{"formula": "monoclinic YMg₅Ag₆", "sg": "P2/m, monoclinic", "xc": "DFT (r2SCAN)", "single-crystal elastic constant C46 [GPa]": 0.3}
{"formula": "hexagonal La₃Ga", "sg": "P6₃/mmc, hexagonal", "xc": "DFT (r2SCAN)", "single-crystal elastic constant C11 [GPa]": 55.9, "single-crystal elastic constant C12 [GPa]": 30.5, "single-crystal elastic constant C13 [GPa]": 27.9, "single-crystal elastic constant C33 [GPa]": 76.1, "single-crystal elastic constant C44 [GPa]": 23.2}